DFT-r2SCAN run on SrN₂ (space group C2/c, no. 15) finished: mean atoms-in-molecules (AIM) charge on Sr = 1.51 e, mean atoms-in-molecules (AIM) charge on N = -0.75 e
DFT-r2SCAN run on BaPt4B4 (space group I4/m) finished: calculated VBM–CBM gap = 0.00 eV
DFT-r2SCAN run on SrPdZrS3 (space group P21/m) finished: 4d-projected local density of states at the Fermi level per eV per strontium atom = 0.058, 4d-projected local density of states at the Fermi level per eV per palladium atom = 0.24, 4d-projected local density of states at the Fermi level per eV per zirconium atom = 0.21, 3p-projected local density of states at the Fermi level per eV per sulfur atom = 0.073
r²SCAN+U+rVV10 run on Na6FeBr6Cl2 (space group Fm-3m) finished: mean Fe spin magnetic moment including the spin polarization it induces = 4 Bohr magnetons
DFT-r2SCAN run on Na₂PuSe₂S (space group C2/m, no. 12) finished: Se-site Vzz = -2.47 ×10²¹ V/m², ηQ(Se) = 0.24, S-site Vzz = 1.43 ×10²¹ V/m², ηQ(S) = 0.67, abs(CQ) for S = 2.41 MHz, maximum sulfur nuclear quadrupole resonance (NQR) frequency = 1.29 MHz
DFT-r2SCAN run on ScZrGe₄ (space group Amm2, no. 38) (remark: metallic, and in good metals electrons carry most of the heat) finished: Pugh's ratio B/G = 1.37, vl = 5.52 km s⁻¹, shear-wave speed cs = 3.36 km s⁻¹, mean sound velocity vm = 3.71 km s⁻¹, θD = 419 K, minimum lattice thermal conductivity = 0.98 W/m·K
DFT-r2SCAN run on Sc5MgPd4 (space group P4/mmm) finished: plasma frequency = 5.27 eV, square root of the mean-square Fermi velocity = 5.52 ×10⁵ m/s, interconnect figure of merit ρλ = 10.2 ×10⁻¹⁶ Ω m², lowest plasma frequency ωp = 4.52 eV, largest principal plasma frequency = 5.61 eV, ρλ product along the best axis = 9.48 ×10⁻¹⁶ Ω m²
DFT-r2SCAN run on MnNiSn (space group F-43m) finished: cell volume per atom = 17.1 Å3/atom